Calculated properties

C8H18N2O4 (C2/m) | HSE06+D3(BJ) | calculated band gap: 6.92 eV
NiRh₃Co₄ (No. 99) | DFT (PBEsol) | calculated band gap: 0.00 eV